Simulation summary

compound; symmetry; system; functional; remark; result
C₂HfN₅Zr₆; Imm2; P atom occupying a N lattice site (P_N) (site 4 of 5), site fraction 1/10; r²SCAN; -; electronic density of states near the Fermi level (within about 0.4 eV) 0.277 states/eV per atom
ordered W₀.₅Mo₀.₅S₀.₅Te₁.₅; P3m1; Br atom occupying a S lattice site (Br_S) (next to 3 Mo), site fraction 1/6; r²SCAN; doubtful: it includes the strain energy of another functional's geometry; substitution energy 0.80 eV
Au-Zn-Ga compound AuZn₄Ga; P4/mmm; (110)-oriented surface, 7.3 Å thick film; r²SCAN; -; work function φ 4.43 eV
Pd-Ni-Zn compound PdNi₂Zn₃; P4/mmm; -; rev-vdW-DF2; doubtful: it includes the strain energy of another functional's geometry; enthalpy of formation -0.34 eV/atom
ordered AlP₀.₁₂₅As₀.₇₅Sb₀.₁₂₅; Pmm2; Si atom occupying a P lattice site (Si_P), site fraction 1/4; r2SCAN+SOC; doubtful: it includes the strain energy of another functional's geometry; substitution energy 2.50 eV
sodium mercury bromide Na₂HgBr₄; Cmmm; neutral Hg-site vacancy (V_Hg), supercell size: 28 atoms; r2SCAN+D4; -; "total magnetization of the cell 2 μ_B; maximum local spin moment 0.192 μ_B"
ordered LaPtSb₀.₅P₀.₅; P3m1; -; PET-OMat-S (machine-learned potential); -; atomic volume 23.6 Å³/atom
HfMnIr2; Fm-3m; -; vdW-DF2; -; "spin polarisation in the vicinity of the Fermi level -23.25 %; maximum local spin moment 3.729 μ_B"